Calculated properties

| Crystal | Space group | Case | Theory | Result |
|---|---|---|---|---|
| ordered Ga1.5Al0.5O3(0 1 1) | P-1 | Ga-terminated, with O beneath | r2SCAN | outward displacement of the outermost Ga atoms relative to the slab centre -0.63 Å |
| anatase TiO2 | I41/amd | Al on Ti's site | HSE06 | total magnetic moment in charge state 0 1 Bohr magnetons; total magnetic moment in charge state -1 0 Bohr magnetons |
| orthorhombic tungsten semicarbide(1 1 1) | - | W-terminated, with W, W and 2 C beneath | r2SCAN | half the trace of the surface stress tensor (tensile positive) 2.5 N/m |
| arsenopyrite-type rhodium diantimonide(0 1 0) | - | Sb-terminated, with Rh beneath | r2SCAN | vacuum work function 4.68 eV |
| Dy2O2(SO4) | C2/c | (310) surface, ending in O over 4 O | r2SCAN | outward displacement of the outermost O atoms relative to the slab centre -0.05 Å |
| B6 F2 O11 Sr3 | P2_1 | S atom occupying a F lattice site, site 2a at 0.37 0.92 0.39 | r²SCAN with HSE06 band edges | zero-phonon energy for electron capture at a centre of charge 0 4.34 eV; reorganization energy for electron capture by the q = 0 defect 1.26 eV; average phonon energy for electron capture in charge state 0 55 meV; HR factor S, lower limit (e⁻ capture, charge state 0) 22.7; classical energy barrier to non-radiative electron capture by the defect in charge state 0 1.90 eV; emission maximum assuming radiative electron capture by a center of charge 0 3.09 eV |
| zinc-blende ZnS | F-43m | vacancy of S next to a vacancy of S | HSE06 | Eb (Va_S^2+ + Va_S^2+ -> (Va_S-Va_S)^4+, positive means attraction) -1.68 eV; Eb (Va_S^0 + Va_S^2+ -> (Va_S-Va_S)^2+, positive means attraction) 0.40 eV; Eb (Va_S^0 + Va_S^0 -> (Va_S-Va_S)^0, positive means attraction) 0.35 eV; Eb (Va_S^- + Va_S^- -> (Va_S-Va_S)^2-, positive means attraction) 0.80 eV |
| MnAlSi | I4mm | interstitial H, in the growth that favours it most | r²SCAN with HSE06 band edges | midgap formation energy 1.44 eV |